Computed values

LaFAt2 [R3m] / rVV10 (remark: without LO-TO splitting) / ω_max(Γ): 244 cm⁻¹
Hf4IrAu [P4/mmm] / DFT (PBEsol) (remark: without LO-TO splitting) / ω_max(Γ): 176 cm⁻¹
Al2Ga4AsSb5 [C2] / PET-OMAD-S (machine-learned potential) (remark: without LO-TO splitting) / ω_max(Γ): 324 cm⁻¹
Co5Cu2 [R-3m] / MEAM (force field) (remark: without LO-TO splitting) / ω_max(Γ): 262 cm⁻¹
Ca4Pt3 intermetallic [R-3m] / DFT (PBEsol) (remark: without LO-TO splitting) / ω_max(Γ): 228 cm⁻¹
lanthanum tin antimonide (La3SnSb2) [Immm] / AM05 (remark: without LO-TO splitting) / ω_max(Γ): 145 cm⁻¹
Ag3Cu7 intermetallic [P4/mmm] / DFT (PBEsol) (remark: without LO-TO splitting) / ω_max(Γ): 245 cm⁻¹
Ca2Ni [Cmcm] / SevenNet-l3i5 (machine-learned potential) (remark: without LO-TO splitting) / ω_max(Γ): 231 cm⁻¹
SrAu2Ga2Sn intermetallic [P-3m1] / PET-OMat-S (machine-learned potential) (remark: without LO-TO splitting) / ω_max(Γ): 150 cm⁻¹
Rb2PoBr6 [Fm-3m] / DFT (PBEsol) (remark: without LO-TO splitting) / ω_max(Γ): 179 cm⁻¹
BaZnAl3 intermetallic [I-4m2] / DFT (PBEsol) (remark: without LO-TO splitting) / ω_max(Γ): 311 cm⁻¹
ordered Tl2S0.5Se0.5 [C2/m] / PET-OMat-S (machine-learned potential) (remark: without LO-TO splitting) / ω_max(Γ): 165 cm⁻¹
Pt4Cu3Sn intermetallic [I4/mmm] / DFT (PBEsol) (remark: without LO-TO splitting) / ω_max(Γ): 226 cm⁻¹
Mn3Sn2 [R-3m] / MACE-MPA-0 (machine-learned potential) (remark: not the ground state; without LO-TO splitting) / ω_max(Γ): 172 cm⁻¹
GaMn4C2As [P-6m2] / PET-OMat-S (machine-learned potential) (remark: without LO-TO splitting) / ω_max(Γ): 582 cm⁻¹
calcium rhodium gallium silicide (CaRh2GaSi) [P4/nmm] / MACE-MPA-0 (machine-learned potential) (remark: without LO-TO splitting) / ω_max(Γ): 361 cm⁻¹